Computed values

monoclinic HfO2 (space group No. 14), substitutional La on the Hf site next to substitutional Ta on the Hf site, spin-1/2 center with charge -1 and roughly C1 symmetry
functional: DD-PBE0 on HSE06 geometries
summed spin population Σρ(Hf): 0.08 electrons
summed spin population Σρ(La): 0.00 electrons
summed spin population Σρ(O): 0.26 electrons
summed spin population Σρ(Ta): 0.66 electrons

α-quartz SiO2 (space group No. 154), substitutional Hf on the Si site next to substitutional Zr on the Si site, spin-1/2 center with charge +1 and roughly C1 symmetry
functional: HSE
summed spin population Σρ(Hf): 0.00 electrons
summed spin population Σρ(O): 1.02 electrons
summed spin population Σρ(Si): 0.00 electrons
summed spin population Σρ(Zr): -0.02 electrons

hexagonal La2O3 (space group P-3m1), Hf on La's site next to a vacancy of O, charge -2, spin 3/2, on the O site with 4 La at a mean 2.39 Å, about C3v symmetry
functional: r2SCAN on HSE06 geometries
remark: the ground state is unsure
summed spin population Σρ(Hf): 0.21 electrons
summed spin population Σρ(La): 1.87 electrons
summed spin population Σρ(O): 0.91 electrons

hafnon (HfSiO4), substitutional P on the Si site next to substitutional Ti on the Hf site, charge state -1, S = 1, approximately Cs symmetry
functional: DD-PBE0 on HSE06 geometries
summed spin population Σρ(Hf): 0.02 electrons
summed spin population Σρ(O): 0.21 electrons
summed spin population Σρ(P): 0.00 electrons
summed spin population Σρ(Si): 0.01 electrons
summed spin population Σρ(Ti): 1.75 electrons

HfZrO4 (space group No. 7), substitutional Si on the Hf site next to substitutional W on the Hf site, polar o-phase, (001) planes stacked Hf/Zr/Hf/Zr, q = +1, spin state S = 1/2, local symmetry ~C1
functional: PBEsol on HSE06 geometries
summed spin population Σρ(Hf): 0.01 electrons
summed spin population Σρ(O): 0.24 electrons
summed spin population Σρ(Si): 0.00 electrons
summed spin population Σρ(W): 0.67 electrons
summed spin population Σρ(Zr): 0.07 electrons